Ga-Zn-O in the amorphous phase (Ga:Zn at. ratio 2:1), Zn atom (neighbours O at 1.91, 1.93, 1.99 and 2.05 Å; nearest metal Zn at 2.97 Å; 2.57 Å from the defect) at interstitial H (charge +1; as a hydroxyl; nearest metals Ga at 2.4 Å, Ga at 2.6 Å, Zn at 2.6 Å, Ga at 2.6 Å and Zn at 3.2 Å) by r²SCAN ΔSCF (remark: not checked against measurements; a learned potential made the glass; without the cell's charged background, about 0.2 eV higher per unit of positive charge) -> Zn 2p chemical shift in binding energy, referenced to the average of all Zn sites in the defect-free film -0.18 eV
amorphous mixed oxide of indium, gallium and zinc in the atomic proportions 1:2:1, Zn atom (with a share of the trapped electrons; neighbours O at 1.97, 2.03 and 2.28 Å; nearest metal Ga at 2.36 Å; 2.78 Å from the defect) at interstitial H (charge -1; as a hydroxyl; nearest metals Zn at 2.2 Å, Ga at 2.2 Å, In at 2.7 Å, Zn at 2.8 Å and Ga at 3.1 Å) by HSE06 ΔSCF on r²SCAN geometries (remark: not checked against measurements; a learned potential made the glass; metals trap two of the electrons, and in HSE06 such forms are almost never as stable as charge +1; without the cell's charged background, about 0.2 eV higher per unit of positive charge) -> Zn 2p chemical shift in binding energy, referenced to the average of all Zn sites in the defect-free film -0.10 eV
amorphous Ga-Zn oxide (Ga:Zn = 1:2), Zn atom (with a share of the trapped electrons; neighbours O at 1.92, 2.02 and 2.26 Å; nearest metal Ga at 2.38 Å; 4.93 Å from the defect) at an O vacancy holding one H (charge -1; as H on metal; the missing O was bonded to 1 Ga and 2 Zn; nearest metals Zn at 1.3 Å, Zn at 2.0 Å, Ga at 2.7 Å, Ga at 3.2 Å and Ga at 3.4 Å) by r²SCAN ΔSCF (remark: not checked against measurements; a learned potential made the glass; metals trap two of the electrons, and in HSE06 such forms are almost never as stable as charge +1; without the cell's charged background, about 0.2 eV higher per unit of positive charge) -> Zn 2p chemical shift in binding energy, referenced to the average of all Zn sites in the defect-free film -0.21 eV
In-Zn-O in the amorphous phase (In:Zn at. ratio 1:5), Zn atom (neighbours O at 1.92, 1.95 and 2.00 Å; H at 1.63 Å; nearest metal Zn at 2.64 Å; 1.63 Å from the defect) at interstitial H (charge -1; as H on metal; nearest metals Zn at 1.6 Å, Zn at 1.7 Å, Zn at 2.9 Å, Zn at 3.2 Å and Zn at 3.2 Å) by r²SCAN ΔSCF (remark: not checked against measurements; a learned potential made the glass; usually not the lowest form at this charge; includes a lasting rearrangement of the glass; without the cell's charged background, about 0.2 eV higher per unit of positive charge) -> Zn 2p chemical shift in binding energy, referenced to the average of all Zn sites in the defect-free film -0.03 eV
bixbyite indium oxide, complex formed by a Zn-on-In substitution and a W-on-In substitution, charge +2, on the In site with 6 O at 2.13 to 2.23 Å, atom: Zn with 4 O at 1.96 to 2.15 Å, part of the defect by PBEsol ΔSCF on r²SCAN geometries (remark: such values missed their lab check, which had only other elements) -> Zn 2p BE shift referenced to the zinc-on-indium defect with charge -1 1.33 eV
amorphous In-Ga-Zn oxide (In:Ga:Zn = 1:3:6), Zn atom (with a share of the trapped electrons; neighbours O at 1.89, 2.04 and 2.14 Å; nearest metal Zn at 2.39 Å; 3.36 Å from the defect) at interstitial H (charge -1; as a hydroxyl; nearest metals Zn at 2.2 Å, Zn at 2.4 Å, Ga at 2.4 Å, Zn at 2.7 Å and Zn at 2.8 Å) by LAK ΔSCF on r²SCAN geometries (remark: not checked against measurements; a learned potential made the glass; metals trap two of the electrons, and in HSE06 such forms are almost never as stable as charge +1; includes a lasting rearrangement of the glass; without the cell's charged background, about 0.2 eV higher per unit of positive charge) -> Zn 2p chemical shift in binding energy, referenced to the average of all Zn sites in the defect-free film -0.10 eV
In-Zn-O in the amorphous phase (In:Zn at. ratio 1:3), Zn atom (neighbours O at 1.84, 1.84 and 1.89 Å; nearest metal Zn at 2.90 Å; 2.14 Å from the defect) at an O vacancy (charge +2; the missing O was bonded to 2 In and 2 Zn; nearest metals Zn at 2.1 Å, Zn at 2.5 Å, In at 2.5 Å, Zn at 2.9 Å and In at 2.9 Å) by LAK ΔSCF on r²SCAN geometries (remark: not checked against measurements; a learned potential made the glass; includes a lasting rearrangement of the glass; without the cell's charged background, about 0.2 eV higher per unit of positive charge) -> Zn 2p chemical shift in binding energy, referenced to the average of all Zn sites in the defect-free film 0.64 eV
amorphous In-Ga-Zn oxide (In:Ga:Zn = 1:1:4), Zn atom (neighbours O at 1.87, 1.89 and 1.94 Å; nearest metal Ga at 2.65 Å; 2.23 Å from the defect) at an O vacancy (charge +2; the missing O was bonded to 1 In and 2 Zn; nearest metals Zn at 1.9 Å, Zn at 2.2 Å, Zn at 2.6 Å, In at 3.0 Å and In at 3.4 Å) by LAK ΔSCF on r²SCAN geometries (remark: not checked against measurements; a learned potential made the glass; without the cell's charged background, about 0.2 eV higher per unit of positive charge) -> Zn 2p chemical shift in binding energy, referenced to the average of all Zn sites in the defect-free film 0.83 eV